DFT results

r²SCAN+rVV10 run on Pd2SiSe4 (I41/amd, No. 141) finished: crystal density = 6.32 g/cm^3, energy relative to competing phases = 172 meV atom⁻¹, crystal binding energy relative to isolated atoms = 3.76 eV/atom, total DOS at the Fermi energy = 0.35 per eV per atom
DFT (r2SCAN) run on PaGe3 (Pm-3m, No. 221) finished: crystal density = 9.68 g/cm^3, energy relative to competing phases = -44 meV atom⁻¹, crystal binding energy relative to isolated atoms = 4.91 eV/atom, total DOS at the Fermi energy = 0.64 per eV per atom
DFT (r2SCAN) run on huttonite (thorium silicate) finished: crystal density = 7.21 g/cm^3, energy relative to competing phases = 13 meV atom⁻¹, crystal binding energy relative to isolated atoms = 7.25 eV/atom [observed: density 7200 kg/m³ (huttonite)]
DFT (r2SCAN) run on TlAgBi2SnS5 (R3m) finished: crystal density = 6.74 g/cm^3, energy relative to competing phases = 31 meV atom⁻¹, crystal binding energy relative to isolated atoms = 3.15 eV/atom
DFT (r2SCAN) run on SrC2 (strontium carbide) (Cmce, No. 64) finished: crystal density = 3.24 g/cm^3, energy relative to competing phases = 11 meV atom⁻¹, crystal binding energy relative to isolated atoms = 5.81 eV/atom [observed: SrC2 (tetragonal, I4/mmm): density 3.2 g/cm³]
DFT (PBEsol) run on Ti3Ta3N7 (P1, No. 1) finished: crystal density = 9.68 g/cm^3, energy relative to competing phases = 31 meV atom⁻¹, total DOS at the Fermi energy = 0.20 per eV per atom
r²SCAN+U run on WMo2O6 (P42/mnm, No. 136) finished: crystal density = 7.33 g/cm^3, energy relative to competing phases = -13 meV atom⁻¹
DFT (r2SCAN) run on KMgP7 (P31, No. 144) finished: crystal density = 1.78 g/cm^3, energy relative to competing phases = 74 meV atom⁻¹, crystal binding energy relative to isolated atoms = 3.27 eV/atom
DFT (r2SCAN) run on Sr2La3Nb3O14 (P21, No. 4) finished: crystal density = 5.68 g/cm^3, energy relative to competing phases = 22 meV atom⁻¹, crystal binding energy relative to isolated atoms = 6.74 eV/atom
DFT (r2SCAN) run on GaAlB2O6 (C2/c, No. 15) finished: crystal density = 4.59 g/cm^3, energy relative to competing phases = 50 meV atom⁻¹, crystal binding energy relative to isolated atoms = 6.19 eV/atom
r²SCAN+U run on FeAlF5 (C2/m, No. 12) finished: crystal density = 3.58 g/cm^3, energy relative to competing phases = 15 meV atom⁻¹
DFT (r2SCAN) run on Al2GeTe (I-42d, No. 122) finished: crystal density = 3.96 g/cm^3, energy relative to competing phases = -5 meV atom⁻¹, crystal binding energy relative to isolated atoms = 3.60 eV/atom
hybrid DFT (HSE06) run on LiMg2Be8AlN8 (C2/m, No. 12) finished: crystal density = 3.07 g/cm^3, energy relative to competing phases = 19 meV atom⁻¹
DFT (PBEsol) run on B2 CuBe finished: crystal density = 6.38 g/cm^3, energy relative to competing phases = -9 meV atom⁻¹, total DOS at the Fermi energy = 0.24 per eV per atom
hybrid DFT (HSE06) run on LiMg3Be7BN8 (P3m1, No. 156) finished: crystal density = 3.02 g/cm^3, energy relative to competing phases = 37 meV atom⁻¹
r²SCAN+rVV10 run on Au2Zn3 (Cmcm, No. 63) finished: crystal density = 12.99 g/cm^3, energy relative to competing phases = -3 meV atom⁻¹, crystal binding energy relative to isolated atoms = 2.75 eV/atom, total DOS at the Fermi energy = 0.22 per eV per atom